First-principles data

With PBE, we obtain for TaMo in #65 (remark: without LO-TO splitting) a highest-frequency Γ mode without LO–TO splitting of 215 cm⁻¹.